Calculations on F-substituted β-Si<sub>3</sub>N<sub>4</sub>(0001) (6.0 F/nm² and 6.0 NH/nm² before substitution, 2.0 N/nm² removed, 3 F added per N removed) (surface unit cell of 1.50 nm²) with r2SCAN+rVV10 (remark: a rebuilt layer, which a real surface needn't reach; from a provisional projection) yield an average ICOHP of uncleaved silicon–nitrogen back bonds before the surface is modified (raised surface Si with 2 added F attached) of -8.20 eV and a bond-averaged ICOHP after modification between a lifted surface Si bound to 2 added F and the N neighbours to which it is still back-bonded of -8.59 eV. Calculations on AlN(10-10), with one NH2 on each top Al and one H on each top N, after replacing 1.1 NH2 per nm² by Cl (surface unit cell of 0.93 nm²) with r2SCAN+rVV10 (remark: from a provisional projection) yield a ⟨ICOHP⟩ of intact Al–N back bonds, before modification, surface Al sites taking up 1 added Cl of -5.41 eV and a bond-averaged ICOHP for intact back bonds from surface Al with 1 added Cl to neighboring N, after modification of -5.57 eV. With r2SCAN+rVV10, we obtain for cubic-phase TaN (100) surface, bare before adsorption, with 7.8 × 10¹⁴ Cl atoms/cm² adsorbed (surface unit cell of 0.77 nm²) (remark: from a provisional projection; r2SCAN+rVV10's magnetism here may be an artefact; the starting surface has a lower form) a ⟨ICOHP⟩ of intact Ta–N back bonds, before modification, surface Ta sites taking up 1 added Cl of -4.08 eV and a bond-averaged ICOHP for intact back bonds from surface Ta with 1 added Cl to neighboring N, after modification of -3.77 eV. With r2SCAN+rVV10, we obtain for the clean TiN(100) surface after uptake of 1.4 Br atoms/nm² (surface unit cell of 0.71 nm²) (remark: from a provisional projection) a ⟨ICOHP⟩ of intact Ti–N back bonds, before modification, surface Ti sites taking up 1 added Br of -3.52 eV and a bond-averaged ICOHP for intact back bonds from surface Ti with 1 added Br to neighboring N, after modification of -3.11 eV.